DFT results

| Formula | Space group | Case | Theory | Remark | Result |
|---|---|---|---|---|---|
| AsP | P3m1 | - | v2-sregTM | - | near-Fermi-level density of states (DOS, window half-width ≈ 0.2 eV) 0.133 states/eV per atom |
| cesium rubidium telluride (CsRbTe) | P4/nmm | neutral Rb antisite on the Cs site, 24-atom cell, μi = μi(pure element) | SevenNet-0+D3(BJ) (machine-learned potential) | - | ΔEf 0.08 eV |
| hafnium platinum germanide (HfPtGe) | Pnma | neutral Hf antisite on the Pt site, 24-atom supercell | r²SCAN | - | average displacement of first-nearest-neighbor atoms away from the defect site 0.022 angstrom; largest atomic shift in the host crystal 0.122 angstrom |
| copper cadmium gallium telluride (CuCd2GaTe4) | I-42m | - | PET-OMat-S (machine-learned potential) | - | ΔEf -0.35 eV atom⁻¹ |
| V3Ti3C5N | P4/mmm | P at the C position (site 3 of 3), on 1 of 20 sublattice sites | r²SCAN | doubtful: the cells may be in different spin or electronic states, so their differences needn't come from the stated change | near-Fermi-level density of states (DOS, window half-width ≈ 0.4 eV) 0.426 states/eV per atom; spin polarization ratio near the Fermi energy 14.47 %; total spin magnetic moment of the cell 2.892 Bohr magnetons; largest atomic spin magnetic moment 1.241 Bohr magnetons |
| indium gallium aluminum antimonide (InGa2AlSb4) | I-42m | B at the Al position, on 1 of 5 sublattice sites | DD-RSH-CAM | - | calculated largest Eg near the Fermi energy 0.776 eV; calculated HOMO-LUMO energy gap ΔEHL 0.776 eV |
| Zr2InN | P21/m | P substituting for N, 1 in 8 | LDA | - | near-Fermi-level density of states (DOS, window half-width ≈ 0.4 eV) 0.537 states/eV per atom |
| scheelite-type MoSrO4 | I41/a | Ti at the Mo position, on 1 of 4 sublattice sites | GGA-PBEsol | - | substitutional energy 2.46 eV |
| cesium bismuth telluride (Cs3BiTe3) | R3m | - | GGA-PBEsol | - | orientationally averaged effective hole mass (harmonic average) 1.336 m₀ |
| Cs2MgZnTl2F8 | Amm2 | - | GGA-PBEsol | - | V/N 17.7 Å³/atom |
| bismuth copper oxide (Bi2CuO4) | I4/mmm | (100) face, 3.9 Å slab | GGA-PBEsol | - | near-Fermi-level density of states (DOS, window half-width ≈ 0.2 eV) 0.289 states/eV per atom |
| Co2Ni3 intermetallic | I4/mmm | (001) face, 17.5 Å slab | PBEsol+DMFT | - | largest lasting magnetic moment of any d shell in the paramagnetic regime 1.153 Bohr magnetons; largest instantaneous d-electron local moment 1.707 Bohr magnetons; m*/m_band 2.812 |
| HgAgSI | P212121 | Br at the I position, on 1 of 8 sublattice sites | GGA-PBEsol | - | substitutional energy -0.12 eV |
| silver telluride (Ag3Te) | C2/m | - | HSE | - | near-Fermi-level density of states (DOS, window half-width ≈ 0.4 eV) 0.171 states/eV per atom |
| Bi2O2Te | I4/mmm | Sb at the Te position, on 1 of 5 sublattice sites | r²SCAN | - | lattice constant a 3.972 angstrom; lattice parameter c 13.00 angstrom; average distance from the dopant site to its 22 nearest neighbors 3.753 angstrom; atomic volume change ΔΩ/Ω0 0.791 % |
| rubidium zinc telluride (Rb2ZnTe2) | Ibam | As at the Te position, on 1 of 12 sublattice sites | r²SCAN | - | total spin magnetic moment of the cell 1 Bohr magnetons; largest atomic spin magnetic moment 0.416 Bohr magnetons |
| UFe8Al4 intermetallic | C2/m | neutral Al antisite on the Fe site (site 1 of 2), 26-atom supercell | MS0 | doubtful | near-Fermi-level density of states (DOS, window half-width ≈ 0.4 eV) 0.708 states/eV per atom; spin polarization ratio near the Fermi energy -30.70 %; total spin magnetic moment of the cell 24.64 Bohr magnetons; largest atomic spin magnetic moment 2.415 Bohr magnetons |
| AgSbSe3 | C2/m | - | r²SCAN | - | ΔEf -0.15 eV atom⁻¹ |
| Hg2Cd2STe3 | Cm | - | PET-OMAD-S (machine-learned potential) | - | K0 43 GPa |
| RhPtNiAl3 intermetallic | P4mm | - | GGA-PBEsol | - | K0 195 GPa |
| Au7Cd3 intermetallic | C2/m | - | r²SCAN | - | calculated band gap Eg 0.00 eV |
| Ti3Pd3Ge2Si | P-62m | (10-10) surface, 5.7 Å film | r²SCAN | - | nearest-neighbor distance averaged over all atoms 2.522 angstrom; geometric slab thickness excluding atomic radii 4.107 angstrom; minimum interatomic distance 2.427 angstrom |
| V6PtIn intermetallic | Pm-3 | neutral Pt antisite on the In site, 32-atom supercell | r²SCAN | - | average displacement of first-nearest-neighbor atoms away from the defect site -0.057 angstrom; largest atomic shift in the host crystal 0.061 angstrom |
| ordered ZrIn0.5Al0.5 | I-4m2 | - | HSE | - | calculated band gap Eg 0.00 eV |